When the C vacancy at the 90° Shockley partial dislocation in carbon (C) in No. 227 (Burgers vector 1/6⟨112⟩, line along ⟨110⟩, glide plane (111), core structure: glide set, with the double-period reconstruction, one defect per 10.1 Å of line) is calculated with HSE06 on r2SCAN geometries (remark: the same calculation in r2SCAN missed its lab check in Si), the binding energy to the dislocation (positive = attractive) at a Fermi level 0.01 eV above the VBM is 2.51 eV and the binding energy to the dislocation (positive = attractive) at a Fermi level 4.81 eV above the VBM is 3.36 eV.

We ran DD-r2SCAN on Ge on Si's site next to interstitial Li in α-quartz SiO2 in P3221 (in its lowest form at each charge) (remark: not checked against measurements) and found that its ε(+/−) − Ev is 7.24 eV, its pressure coefficient of the (+1/-1) charge transition level with respect to the valence band edge is 98 meV/GPa and its pressure coefficient of the energy separation from the (+1/-1) level up to the CBM is 31 meV/GPa.

We ran DD-r2SCAN + one-dimensional multiphonon theory with HSE06 coupling on a Fe_Si center in 3C-carborundum (overall spin moment 3 μB when the defect charge is +1, 4 μB when it is 0) (remark: from an extrapolated curve; other routes probably dominate; such values missed their lab check badly, and real capture can be far faster) and found that its direct nonradiative multiphonon electron capture cross section at T = 300 K, initial charge state +1 is 4.5e-24 cm².

We ran PBEsol on Ru adatom on monolayer WSe2, biaxial tensile strain ε = 3%, single-adatom limit (remark: the same calculation in r2SCAN+rVV10 missed its lab check on barriers) and found that its lowest-barrier direction's hop activation energy is 1.164 eV.

We ran ωB97M-V/SMD//B3LYP-D4 on the fifth transition state in the aqueous cleavage of the B-N bond of B(NH2)2-NHB(NH2)2 (a cluster model of boron nitride) by acid hydrolysis with H3O⁺ (3 further explicit waters, etchant at 1 mol/L, associative path; at this point: H transfer) and found that its Wiberg index of the scissile B–N bond to the leaving group is 0.68, its charge of the central B in Knizia's intrinsic atomic orbital scheme is 0.82 e and its q_IAO(leaving N) is -0.69 e.

When a surface Ti atom (bonded to 5 N, and to B of the adsorbate; level with the adsorbate-free surface's top heavy atom) beside the adsorbed product of the step B2H6 → H* + B2H5* (B2H6 dissociates at its B-H bond) on bare TiN(100) surface (adsorption density 0.86 nm⁻²) is calculated with PBEsol ΔSCF on r2SCAN+rVV10 geometries (remark: its lab check passed, but had no case like this; the product may have lower forms), the ΔEB(Ti 2p3/2) relative to the substrate line is 0.04 eV.

When the first intermediate in the aqueous cleavage of the Si-Si bond of Si(OH)3-Si(OH)3 (a cluster model of silicon) by HF2⁻ (3 further explicit waters, etchant at 1 mol/L, associative path; at this point: adduct) is calculated with B3LYP-D4/C-PCM, the Si-Si bond distance (bond to the leaving group) is 2.350 Å, the Si–F bond distance (new bond) is 1.881 Å and the bond angle between the newly attached and departing groups is 87 deg.

We ran r2SCAN with semicore states on an In atom (bonded to 6 O at 2.11 to 2.31 Å) (the higher in coupling of 2 such) in amorphous In-Zn-O with In:Zn = 1:1 (melt-quench model no. 5, without defects) (remark: such values missed their lab check, which had only other elements; a learned potential made the glass) and found that its indium-115 quadrupolar coupling C_Q is 207 MHz.

When Co(C5H7O2)(OH)(H2O)3⁺ (aq) (octahedral, singlet, ligand bound by 2 carbonyl O; ligand, in any protonation state: acetylacetonate) is calculated with B3LYP-D4/C-PCM with no outer waters, the oxygen–hydrogen bond length for the most positive hydrogen is 0.973 Å, the zero-point energy correction is 534.4 kJ/mol and the Co coordination number is 6.

When the band of the antisymmetric N-H stretch of NH2 bonded to Hf (the higher in wavenumber of 2 such; one mode per cell) at the reacting site after the step N-H* + N-Hf(NH2)3* → (N)2Hf(NH2)2* + NH3 (earlier: HfCl4 binds at N-H and loses Cl as HCl, then NH3 replaces the grafted group's Cl with NH2, releasing HCl (three times)) on β-Si3N4(0001) (NH2: 6.0 nm⁻², NH: 6.0 nm⁻²) (in-plane cell area of 1.5 nm²) is calculated with PBEsol (remark: the product may have lower forms), the average length of the stretching bonds is 1.021 Å.

When an ordered monolayer of the amine C6H7N (R-NH2 → RNH2*, R = phenyl) on bare ZrN(100) surface (molecules packed at 4.77 per nm², 2 to a cell) is calculated with rev-vdW-DF2 (remark: this kind of calculation missed its lab check; such changes were mostly too negative; its size may be too small, as electrons may leak into the layer), the change in work function after coating (Δφ) is -0.85 eV.

We ran LAK on r2SCAN geometries on an O atom (bonded to 3 In; 3.93 Å from the defect) at an O vacancy (charge 0; the missing O was bonded to 4 In; nearest metals In at 1.8 Å, In at 2.0 Å, In at 2.4 Å, In at 2.7 Å and In at 3.9 Å) in amorphous multicomponent oxide with In, Ga and Zn cations in a mole ratio of 10:1:1 (remark: such values missed their lab check; a learned potential made the glass) and found that its nuclear quadrupole coupling constant C_Q of ¹⁷O is 2.92 MHz.

When vanadium (V, which isn't a vacancy) on Al's site in wurtzite AlN in P63mc (charge +1, spin 1/2, about Cs symmetry, nucleus: Al with 4 N at 1.87 to 1.92 Å, 3.14 Å from the atom with the most spin, mean of 2 alike) is calculated with HSE06 (remark: sensitive to the k-mesh), the ²⁷Al quadrupolar coupling constant is 4.21 MHz, the EFG asymmetry parameter η is 0.64, the local spin population from Voronoi analysis is 0.003 electrons, the Ns↑ − Ns↓ in the atom's PAW sphere is 0.001 electrons and the integrated p spin density inside the atomic PAW sphere is 0.002 electrons.

We ran r2SCAN on Sn diffusion by exchange with a vacancy in titanium diboride (TiB2) in No. 191 (occupying the Ti lattice site, associated with a missing Ti atom) and found that its Bader atomic charge of tin in the transition-state configuration is 1.01 e, its m_Sn at the TS is 0 μB, its V_rel (saddle point) is 11.2 Å³, its shortest Sn–B separation in the transition-state geometry is 2.35 Å and its shortest Sn–Ti separation in the transition-state geometry is 2.58 Å.

We ran HSE06 on Sc on Hf's site next to Ta on Hf's site in monoclinic HfO2 in P21/c (charge +1, spin 1/2, about C1 symmetry, nucleus: O with 2 Hf at 2.14 to 2.24 Å and 1 Sc at 2.19 Å, with the most spin) and found that its oxygen-17 hyperfine interaction tensor eigenvalue closest to zero is 77.3 MHz, its intermediate-magnitude principal value of the ¹⁷O hyperfine tensor is 77.9 MHz, its ¹⁷O principal hyperfine coupling constant (largest in magnitude) is -289 MHz and its core-polarization contribution to the ¹⁷O isotropic hyperfine coupling constant is 104 MHz.

When an O atom (bonded to H and C; accepting an H bond from O, donating an H bond to O) of intact adsorbed acetic acid on hydroxylated α-Al2O3(0001) substrate with 5.1 × 10¹⁴ terminal and 5.1 × 10¹⁴ bridging OH groups per cm² (adsorption density 0.73 nm⁻²) is calculated with PBEsol ΔSCF on r2SCAN+rVV10 geometries (remark: not checked against measurements; a bond of the surface opens), the XPS chemical shift of O 1s vs. O bonded to H and C in the free AcOH molecule is -0.29 eV.

When the reaction Zr* + 4 F* + CO(g) → Zr vacancy + ZrF4(CO)(g) at a top Zr atom (originally bonded to 6 F) on amorphous ZrF4 (surface area of 1.39 nm² per cell) is calculated with r2SCAN+rVV10 (remark: not checked against measurements; one site of one small amorphous model), the overall reaction energy per removed atom is 2.63 eV.

When rupture of the Ta–O linkage of TaO(OH)2-OTaO(OH)2 (a molecular model of Ta2O5) in water on attack by HO2⁻ (whose O–O linkage stays intact) (3 additional explicit waters, etchant concentration 1 mol/L, via initial coordination of the entering group to the metal) is calculated with ωB97M-V/C-PCM//B3LYP-D4 (remark: this method missed its lab check; no saddle was found, so a constrained structure stands in for it; includes the metal's uptake of water; the metal may hold too few waters; forms with a further bridge, which can be much lower, were left out), the Gibbs free energy at 25 °C of the fifth transition structure (breaking Ta–O bond) referenced to the infinitely separated reactants is -156.0 kJ/mol.

We ran transition-state theory on HSE06-D3(BJ)//r2SCAN+rVV10 on the reaction NH3 → NH2* + H* (dissociative adsorption) on bare InP(110) surface (A = 1.47 nm² per surface cell) (remark: r2SCAN+rVV10 missed its lab check on barriers) and found that its log10 r (r in s⁻¹ per free site), from the gas phase at 1 Torr and 300 °C is -5.6, its log10 r (r in s⁻¹ per free site), from the gas phase at 1 Torr and 400 °C is -4.4, its log10[k(100 °C)/s⁻¹], starting from the adsorbed state is -15.0, its log10[k(200 °C)/s⁻¹], starting from the adsorbed state is -9.2, its log10[k(300 °C)/s⁻¹], starting from the adsorbed state is -5.5 and its log10[k(400 °C)/s⁻¹], starting from the adsorbed state is -2.8.

When Au(111) slab, initially bare, with F surface coverage of 3.4 atoms per square nanometre (surface area of 0.87 nm² per cell) is calculated with RPBE//r2SCAN+rVV10 (remark: r2SCAN+rVV10 missed its lab check on level shifts), the work function is 5.90 eV and the ΔΦ relative to the unmodified surface is 0.90 eV.

We ran rev-vdW-DF2 on Ru(CH3NC(CH3)NCH2) adsorbed on Al/Ru-terminated RuAl(110) and found that its d_C–H of the adsorbed species is 1.23 Å, its longest C-N bond length in the adsorbate is 1.47 Å, its C–C bond distance in the adsorbate is 1.50 Å and its d_Ru–N of the adsorbed species is 2.02 Å.

When HCN* → CN* + H* on Al-precovered Al/Ir-terminated IrAl(110) (15.6 Al/nm²) (in-plane cell area 1.02 nm²) is calculated with harmonic transition-state theory on optB88-vdW//rev-vdW-DF2 (remark: the same calculation in rev-vdW-DF2 missed its lab check on clean surfaces' barriers), the log10 k_fwd (s⁻¹) at 200 °C is -5.7, the log10 k_fwd (s⁻¹) at 300 °C is -2.4, the log10 k_fwd (s⁻¹) at 400 °C is -0.1 and the base-10 logarithm of the reactive sticking coefficient at 300 °C is -3.8.

When H_i–Ga_Ge in rutile germanium(IV) oxide (defect charge of 0) is calculated with r2SCAN, the ⟨q_Bader⟩ over 2 O atoms at 2.7 Å from the defect centre is -1.29 e, the ⟨q_Bader⟩ over 2 Ge atoms at 2.8 Å from the defect centre is 2.57 e, the QTAIM charge of a single O atom 2.9 Å away from the defect centre is -1.30 e, the QTAIM charge of a single O atom 3.0 Å away from the defect centre is -1.30 e, the QTAIM charge of a single O atom 3.4 Å away from the defect centre is -1.29 e and the QTAIM charge of a single Ge atom 3.7 Å away from the defect centre is 2.59 e.

When a Mn_In center in bixbyite diindium trioxide (In site with 6 O ligands, mean bond length 2.19 Å, net spin moment 3 μB when the charge is +1 and 4 μB when it is 0, metastable geometry at charge +1) is calculated with r2SCAN + one-dimensional multiphonon theory with HSE06 coupling (remark: the host also self-traps holes; from an extrapolated curve; such values missed their lab check badly, and real capture can be far faster), the hole capture cross section by direct multiphonon emission at 300 K for the defect in charge state 0 is 5.7e-16 cm².